DFT results

Q: What does rev-vdW-DF2 give for Ru(10-11) with adsorbed CH3CH2CH2?
A: The shortest C-Ru distance (adsorbate C, surface Ru) is 2.26 Å, the shortest H-Ru distance (adsorbate H, surface Ru) is 1.93 Å, the largest C-H bond length inside the adsorbate is 1.17 Å and the longest C-C bond length in the adsorbate is 1.53 Å.

Task: estimate the rev-vdW-DF2 result for CHOH on the Ru/Si-terminated CsCl-type RuSi(110) surface.
Answer: shortest C-Ru distance (adsorbate C, surface Ru) 1.96 Å, carbon–hydrogen bond length in the adsorbate 1.10 Å, carbon–oxygen bond length in the adsorbate 1.32 Å and oxygen–hydrogen bond length in the adsorbate 0.99 Å

Q: What does rev-vdW-DF2 give for hexafluoroacetylacetone (enol) adsorbed on bare RuAl(110) (undissociated, 1.00 molecules/nm²)?
A: The shortest adsorbate–surface C–Ru distance is 2.10 Å.